Computed values

[PBEsol, with HSE06's band energies] NaTbSe2 [R-3m]: n-type weighted mobility μn(md*/m0)^(3/2) = 58 cm²/Vs, mobility of electrons parallel to the crystallographic c axis = 34 cm²/Vs
[PBEsol, with HSE06's band energies] chalcopyrite NaPN2 [I-42d]: n-type weighted mobility μn(md*/m0)^(3/2) = 38 cm²/Vs, electron mobility along [001] (tetragonal) or [0001] (trigonal or hexagonal) = 45 cm²/Vs
[PBEsol, with HSE06's band energies] Cd3BeS4 [I-42m]: n-type weighted mobility μn(md*/m0)^(3/2) = 31 cm²/Vs, electron mobility along [001] (tetragonal) or [0001] (trigonal or hexagonal) = 300 cm²/Vs
[PBEsol, with HSE06's band energies] rhombohedral BiAlO3 [R3c]: n-type weighted mobility μn(md*/m0)^(3/2) = 73 cm²/Vs, mobility of electrons parallel to the crystallographic c axis = 61 cm²/Vs
[PBEsol, with HSE06's band energies] AgZn2InS4 [I-42m]: n-type weighted mobility μn(md*/m0)^(3/2) = 40 cm²/Vs, electron mobility along [001] (tetragonal) or [0001] (trigonal or hexagonal) = 470 cm²/Vs
[PBEsol, with HSE06's band energies] 1T-SnSe2 [P-3m1]: n-type weighted mobility μn(md*/m0)^(3/2) = 130 cm²/Vs, electron mobility along [001] (tetragonal) or [0001] (trigonal or hexagonal) = 72 cm²/Vs
[PBEsol, with HSE06's band energies] MgHfN2 [I4_1/amd]: n-type weighted mobility μn(md*/m0)^(3/2) = 110 cm²/Vs, electron mobility along [001] (tetragonal) or [0001] (trigonal or hexagonal) = 150 cm²/Vs
[PBEsol, with HSE06's band energies] KZnP [P6_3/mmc]: n-type weighted mobility μn(md*/m0)^(3/2) = 38 cm²/Vs, electron mobility along [001] (tetragonal) or [0001] (trigonal or hexagonal) = 250 cm²/Vs